{"formula": "B11 TiAg", "sg": "P4/nmm", "xc": "LAK", "remark": "doubtful", "mean carrier speed at the Fermi energy [10⁵ m/s]": 4.626}
{"formula": "L10 TiRh", "case": "+3% strain along [001], no Poisson relaxation", "xc": "r2SCAN", "mean carrier speed at the Fermi energy [10⁵ m/s]": 3.592, "energy difference ΔE with respect to the unstrained lattice [meV atom⁻¹]": 10.24, "uniaxial stress (+ tensile, − compressive) [GPa]": 8.278}
{"formula": "B2 yttrium antimonide", "xc": "rVV10", "remark": "doubtful", "mean carrier speed at the Fermi energy [10⁵ m/s]": 3.251}
{"formula": "PdCd", "sg": "Pm-3m, #221", "xc": "LDA", "remark": "doubtful", "mean carrier speed at the Fermi energy [10⁵ m/s]": 8.014}
{"formula": "L12 Ni3Sn", "sg": "Pm-3m", "case": "+0.5% biaxial strain in the (001) plane", "xc": "r2SCAN", "mean carrier speed at the Fermi energy [10⁵ m/s]": 1.515, "energy difference ΔE with respect to the unstrained lattice [meV atom⁻¹]": 0.433, "average in-plane stress (σxx + σyy)/2 (tensile > 0) [GPa]": 1.244}
{"formula": "L12 Pt3Ag", "xc": "LDA", "mean carrier speed at the Fermi energy [10⁵ m/s]": 4.202}
{"formula": "Ti2CrAg", "sg": "P4/mmm, #123", "case": "constrained to the Zr2CrAg lattice", "xc": "vdW-DF3-opt2", "remark": "doubtful", "mean carrier speed at the Fermi energy [10⁵ m/s]": 2.548}
{"formula": "gallium", "sg": "R-3m, #166", "xc": "HSE06", "remark": "doubtful", "mean carrier speed at the Fermi energy [10⁵ m/s]": 15.07}
{"formula": "WCu2Zn", "sg": "P4/mmm", "xc": "PBEsol", "remark": "doubtful", "mean carrier speed at the Fermi energy [10⁵ m/s]": 6.333}
{"formula": "Ti3Sn", "sg": "Pm-3m, #221", "xc": "LDA", "remark": "doubtful", "mean carrier speed at the Fermi energy [10⁵ m/s]": 1.960}
{"formula": "InGaNSb", "sg": "P3m1", "xc": "SCAN", "remark": "doubtful", "mean carrier speed at the Fermi energy [10⁵ m/s]": 4.531}
{"formula": "Hf2FeAl", "sg": "P4/mmm, #123", "xc": "PBEsol", "remark": "doubtful", "mean carrier speed at the Fermi energy [10⁵ m/s]": 2.899}